Computed values

ZrSnSi$_{2}$O$_{8}$ in P1; DFT (PBE); average distance between Zr and its 4 nearest neighbours: 1.965 Å
Zr3GeSi2N8 in Pm; DFT (PBE); average distance between Zr and its 4 nearest neighbours: 2.061 Å